Simulation summary

- low-density a-InGaZnO4 (ρ = 5.24 g/cm³), O atom (bonded to 1 Ga and 2 Zn; 3.90 Å from the defect) at an O vacancy (charge +2; the missing O was bonded to 1 In and 3 Zn; nearest metals In at 2.2 Å, Zn at 2.3 Å, Zn at 2.4 Å, Zn at 2.5 Å and Ga at 3.6 Å): r²SCAN (remark: not checked against measurements; a learned potential made the glass; includes a lasting rearrangement of the glass; without the cell's charged background, about 0.2 eV higher per unit of positive charge; with the core hole its sign may differ) O 1s binding energy shift without final-state effects, relative to the O average in the defect-free film 0.00 eV, initial-state oxygen 1s core-electron binding energy minus that of the same atom without the defect 0.24 eV